| compound | space group | case | theory | result |
|---|---|---|---|---|
| Mg2RuAl | Cmcm | - | PBEsol+DMFT | largest local d moment surviving at long times in the paramagnet 0.070 Bohr magnetons; largest instantaneous d-electron local moment 1.296 Bohr magnetons; quasi-particle mass in units of the bare band mass 1.082 |
| TaCo2Al | Fm-3m | Zr_{Ta} center, on 1 of 8 sublattice sites | HSE03 | density of electronic states g(E) within roughly 0.4 eV on either side of the Fermi level 0.317 states/eV per atom; spin polarisation near the Fermi level 17.50 %; net μ_spin per cell 15.34 Bohr magnetons; maximum local spin moment 1.360 Bohr magnetons |
| ZnSb2 | P43212 | Cd_{Zn} center, on 1 of 8 sublattice sites | vdW-DF2 | substitutional energy 0.19 eV |
| antifluorite K2OsBr6 | - | S_{Br} center, dopant: S, 16.7% | r²SCAN | average distance from the impurity site to its closest neighbour 2.117 angstrom; volume change per atom -3.896 % |
| NiAu2Sn4(001) slab | C2/m | film 17.3 angstroms in thickness | HSE | calculated band-gap energy 0.00 eV |
| Sc2S2Se | Immm | Ti_{Sc} center, on 1 of 18 sublattice sites | PBE0 | net μ_spin per cell 1 Bohr magnetons; maximum local spin moment 0.866 Bohr magnetons |
| Ta2MoSe4Te2 | P3m1 | - | optB86b-vdW | density of electronic states g(E) within roughly 0.4 eV on either side of the Fermi level 0.615 states/eV per atom |
| stannite Cu2CdSiTe4 | I-42m | - | r²SCAN | calculated width of the largest electronic gap close to EF 0.706 eV; calculated energy gap between occupied and unoccupied states 0.706 eV |